Simulation summary

Task: estimate the rev-vdW-DF2 result for SiHCH2CHCH2 on δ-Ni2Si(100), Ni-terminated, in the b < a < c axis setting.
Answer: q_ads (Bader) 0.13 e, work function change upon adsorption at one adsorbate per 1.05 nm² -0.50 eV and wavenumber of the stiffest harmonic adsorbate mode 3098 cm⁻¹

Q: What does PBE0-D3(BJ) give for the gas-phase reaction Ti(C5Me5)(OMe)3 → Ti(C5Me5)(OMe)2 + OMe?
A: The d(Ti-O) to the leaving ligand in the reactant is 1.844 Å, the total WMBO to the leaving ligand is 0.87, the relaxed bond stiffness (inverse compliance) of the bond being cleaved is 297 N/m, the net Bader charge on the leaving group in the reactant is -0.60 e and the electronic bond dissociation energy without fragment relaxation is 410 kJ mol⁻¹.

Task: estimate the binary-encounter-Bethe (BEB) theory on Hartree-Fock orbitals with an ωB97M-V threshold result for gaseous B(OMe) (name: methoxoboron) (remark: not checked against measurements).
Answer: maximum total ionisation cross section by electron impact 5.93 Å² and peak position of the electron-impact ionization cross section 78 eV

Task: estimate the HSE06 result for tetragonal (P42/nmc) Hf0.75Zr0.25O2 with Al on 12.5% of the cation sites and compensating vacancies on 3.12% of the O sites (stress-free, one quasi-random Hf21Zr7Al4O62 cell) (remark: not checked against measurements; the tetragonal cell is distorted, and is tetragonal only on average).
Answer: smallest pseudocubic lattice constant 5.049 Å, middle pseudocubic lattice parameter 5.052 Å and length of the longest pseudocubic cell edge 5.198 Å

Task: estimate the transition-state theory on rev-vdW-DF2//r2SCAN+rVV10 result for the reaction NH2* + BuPO3H2 → O2P(OH)Bu* + NH3 (BuPO3H2 = butylphosphonic acid) on AlN(0001) with every outermost Al atom capped, 75% by NH2 and 25% by NH3 (in-plane cell area 1.00 nm², pressure of the gas 10 Pa) (remark: this method missed its lab check on sticking probabilities; a higher saddle may lie on the way; the polar slab has an unscreened field; with estimated vibrations).
Answer: log10 of the net rate per site in s⁻¹ at 150 °C, ignoring competing reactions -29.1, log10 of the net rate per site in s⁻¹ at 250 °C, ignoring competing reactions -24.1, log10 of the net rate per site in s⁻¹ at 350 °C, ignoring competing reactions -20.6 and log10 of the net rate per site in s⁻¹ at 450 °C, ignoring competing reactions -18.1

Task: estimate the HSE06 result for the Na_Mo defect in 2H-MoS2 (each chemical potential set to the energy per atom of the pure element) (remark: a hybrid suits this metal reservoir poorly; not checked against measurements).
Answer: defect formation enthalpy with the Fermi energy at midgap 5.62 eV, equilibrium charge state for a mid-gap Fermi level -1 e, formation energy at the VBM for charge state 0 6.22 eV and formation energy at the VBM for charge state -1 6.34 eV

Q: What does transition-state theory on r2SCAN+rVV10 give for the reaction Ru(dmbd)(CO)3 → Ru(dmbd)(CO)3* (between the inhibitors; Ru(dmbd)(CO)3 = tricarbonyl(2,3-dimethylbutadiene)ruthenium) at a full inhibitor layer of (dimethylamino)trimethylsilane (bound by SiMe3(NMe2) → SiC5H14N* + ½ H2; 1.9 per nm²) on bare Ru(0001) (1.57 nm² cell, gas at 10 Pa) (remark: not checked against measurements; from a constrained structure, not a true saddle; the inhibitors move aside, over an unknown barrier; the top may be a constrained point on the way into the layer; with estimated vibrations)?
A: The log10 of the prefactor of the reaction from the adsorbed state in s⁻¹ at 250 °C is 12.1 and the log10(k/s⁻¹) from the adsorbed state at 250 °C is -0.2.

Task: estimate the PBEsol on HSE06 geometries result for C on Si's site next to Zn on Si's site in diamond cubic Si (Fd-3m) (charge 0, spin 1, about C3v symmetry, nucleus: Zn with 1 C at 2.08 Å and 3 Si at 2.55 to 2.56 Å, part of the defect, 2.55 Å from the atom with the most spin) (remark: the isotropic part lacks core polarization).
Answer: ⁶⁷Zn isotropic hyperfine interaction A_iso -5.67 MHz and axial component (A∥ − A_iso)/2 of the ⁶⁷Zn hyperfine tensor -2.83 MHz

Q: What does rev-vdW-DF2 give for CH2OH adsorbed on the Al/Sc-terminated Al3Sc(111) surface (remark: this method missed its lab check)?
A: The formation energy referenced to gas-phase CH4, H2O and H2 is 0.85 eV.

Q: What does HSE06 ΔSCF on r2SCAN+rVV10 geometries give for an N atom (bonded to 2 C and Mo; accepting an H bond from O; one of 2 alike) of intact adsorbed Mo(NMe2)4 on amorphous Al2O3 with 7.2 OH per nm² (coverage 0.90 per nm²) (remark: its lab check passed, but had no case like this; one small patch, and a learned potential made the glass; the surface is metastable, as it has a lower form; at best metastable, as a reacted form is lower)?
A: The N 1s BE (vs. E_vac of the adsorbate-free surface, one-point calibration to experiment) is 403.42 eV.

Task: estimate the harmonic transition-state theory on rev-vdW-DF2 result for the reaction Mo(cyclo[CCHCHCHCHCH])* → Mo* + cyclo[CCHCHCHCHCH]* on Mo(321) (remark: this method missed its lab check on barriers; the barrier may be far too high, as the path may not begin at the reactant's lowest pose).
Answer: log10 k_fwd (s⁻¹) at 200 °C -1.1, log10 k_fwd (s⁻¹) at 300 °C 1.3, log10 k_fwd (s⁻¹) at 400 °C 3.0 and log10 of the reverse rate constant in s⁻¹ at 300 °C, per site at unit coverages 3.5

Task: estimate the DD-RSH-CAM result for the Y_Al defect in In3AlAs4 (P-43m) (ordered phase of the alloy).
Answer: sole stable charge state 0.00 e